Calculated properties

Task: estimate the r2SCAN on r2SCAN+rVV10 geometries result for a Pt atom (in C9H15Pt; bonded to 8 C) of the adsorbed product of the step Pt(MeCp)Me3 → C9H15Pt* + H* (Pt(MeCp)Me3 dissociates at a C-H bond of the ring's methyl) on adsorbate-free Ru (0001) facet (adsorbed at an areal density of 0.99/nm²) (remark: the product may have lower forms; a charge-transfer final state, so the main line may lie higher).
Answer: Bader charge of Pt with the core hole (hole charge included) 0.47 e and adsorbate Bader electron gain in the core-hole state (overstates charge transfer) 0.93

Q: What does r2SCAN on r2SCAN+rVV10 geometries give for a surface Pt atom (bonded to 9 Pt, and to Hf of the adsorbate; level with the adsorbate-free surface's top heavy atom; one of 3 alike) beside the adsorbed product of the step HfCl4 → HfCl3* + Cl* on bare Pt(111) (coverage 0.94 per nm²) (remark: the program warned about the relaxation's electronic state; the product may have lower forms)?
A: The Pt Bader charge (ground state) is -0.23 e, the Bader charge of Pt with the core hole (hole charge included) is -0.14 e and the range of initial-state Pt 4f7/2 core-level shifts among like atoms (max − min) is 0.07 eV.

Task: estimate the r2SCAN+rVV10 result for one Pt atom on free-standing single-layer trigonal-prismatic (1H) MoS$_{2}$ with one top-face S vacancy, at 6% biaxial tensile strain (as adsorbed, bottom-side approach).
Answer: net atomic charge of Pt from Bader analysis -0.17 e, Hirshfeld magnetic moment of Pt 0.10 μ_B, total magnetic moment 2 μ_B, closest Pt–S distance 2.35 Å and closest Pt–Mo distance 2.56 Å

Task: estimate the r2SCAN meta-GGA result for a Pt atom (bonded to 1 O at 2.08 Å and 9 Pt at 2.72 to 2.98 Å; in the electrode's outer plane) in a stack of amorphous Al$_{2}$O$_{3}$ film between (111)-oriented platinum electrodes (remark: one small model of the interface).
Answer: Pt Bader charge (ground state) 0.22 e

Task: estimate the r2SCAN+rVV10 result for one platinum atom on an unsupported 1H-phase MoSe$_{2}$ monolayer with one selenium vacancy on the upper side (adsorption from the upper side, relaxed).
Answer: net atomic charge of Pt from Bader analysis -0.49 e, Hirshfeld magnetic moment of Pt 0.00 μ_B, total magnetic moment 0 μ_B and closest Pt–Mo distance 2.61 Å